Calculated properties

Compound	Case	Theory	Remark	Result
bare rutile SnO2(110)	ordered monolayer of the carboxylic acid C7H5F9O2 (R-COOH → RCOO* + H*, R = 1H,1H,2H,2H-perfluorohexyl, H* on a surface anion), 1.86 molecules per nm², 2 per cell	optB88-vdW on rev-vdW-DF2 geometries	not checked against measurements; sensitive to the slab's thickness	reaction energy per molecule (from the uncoated surface and the gas, negative if favourable) -3.39 eV
tetragonal (P42/nmc) ZrO2 with Ga on 12.5% of the cation sites and compensating vacancies on 3.12% of the O sites	clamped to the polar phase's (111) plane at 0% biaxial strain, in its own lowest orientation, one quasi-random Zr28Ga4O62 cell	DFT (r2SCAN)	the same calculation in r2SCAN+rVV10 missed its lab check; the polar phase is strongly distorted; the tetragonal cell is distorted, and is tetragonal only on average	energy relative to the polar Pca21 film -27.1 meV per formula unit